Simulation summary

| Crystal | Space group | System | Method | Remark | Result |
|---|---|---|---|---|---|
| SnGeTe2 | R3m, rhombohedral | - | HSEsol | - | total magnetic moment per atom 0.0 Bohr magnetons per atom |
| Tl5VO5 | P21 | - | r2SCAN+rVV10 | - | D_calc 8.63 g/cm^3; energy above the convex hull of competing phases 20 meV atom⁻¹; atomisation energy per atom 4.21 eV atom⁻¹ |
| LuCuZn2Te4 | R3m | - | HSE06 | - | electron complexity factor (HSE06) 6.4; m_e* (HSE06, lightest direction) 0.34 m₀; HSE06 electron effective mass along the heaviest direction 2.62 m₀; minimum vertical separation between the two lowest conduction bands near the CBM (HSE06) 1.33 eV; assured N_v*K* for electrons (HSE06) 6.4; assured conduction-band density of states effective mass at the HSE06 level 1.63 m₀ |
| Sr3Bi2O6 | R3c, rhombohedral | - | r2SCANh | - | theoretical smallest direct gap 3.81 eV; D_calc 6.55 g/cm^3; energy above the convex hull of competing phases 161 meV atom⁻¹ |
| Ag2InGaTe2Se2 | Pc, monoclinic | - | r²SCAN | - | max. principal κ_L (300 K, BTE, r2SCAN) 1.04 W m-1 K-1 |
| LaSeS | Pnma, orthorhombic | - | r²SCAN | - | E_form -2.1 eV atom⁻¹ |
| LaSiP2F | Pca21, orthorhombic | - | r²SCAN | - | bulk modulus B 81 GPa |
| Co3NiSi4 (3-1-21) | R3, rhombohedral | no spin | r²SCAN | - | γ_surf 1.9 J/m^2 |
| Cs7Li4TlTa4O16 | P1, triclinic | - | r2SCANh | - | volume per atom 20 Å³/atom |
| WO3 (10-10) | P6, hexagonal | - | r²SCAN | - | ionisation energy 8.1 eV |
| phenakite-type Be2GeO4 | - | temperature: 300 | Boltzmann equation in r2SCAN | - | Tr(κ_L)/3 at 300 K from DFT (r2SCAN) and the Boltzmann transport equation 31.48 W m-1 K-1; κ_lat along the lowest-conductivity axis (T = 300 K, r²SCAN) 26.7 W m-1 K-1; ratio of maximum to minimum directional lattice thermal conductivity at 300 K from the Boltzmann transport equation with the r2SCAN functional 1.54; mean relative spectral width of the phonon modes at 300 K from Boltzmann transport theory at the r²SCAN level 0.41 %; fractional contribution of intermode tunnelling to κ_ph at T = 300 K from the phonon Boltzmann equation in r2SCAN 1.72 % |
| Li3InP2 | I-42d, tetragonal | - | HSE06 | - | volume per atom 18 Å³/atom |
| SrZn2Ga2N4 | P4/m, tetragonal | - | r²SCAN | - | total magnetic moment per atom 0.0 Bohr magnetons per atom |
| La3BeTiTe3S4 | P63, hexagonal | - | r2SCAN with independent particles and HSE06's gap, where absorption reaches 1 per μm | by direct transitions alone, 0.04 eV above the indirect gap | photon energy at α = 1 × 10⁴ cm⁻¹ 1.44 eV |
| CsCl3 | P63/mmc | - | HSE06+D3 | - | E_form -1.2 eV atom⁻¹ |
| MgIn4Se7 (20-1) | P21, monoclinic | - | r²SCAN | - | ionisation energy 5.8 eV |